Computed values

crystal, system, theory, remark, mean Sn nearest-neighbour bond length [Å], distance of Sn from the ideal lattice position [Å], mean radius R1 of the replaced atom's first coordination shell in the dopant-free host [Å]
BAs (space group F-43m) doped with Sn to 2.3×10²¹ cm⁻³ (6.25% substitution of B), "periodic array of neutral dopants, at the undoped r2SCAN lattice, site symmetry -43m", DFT (r2SCAN), not checked against measurements, 2.437, 0.00, 2.072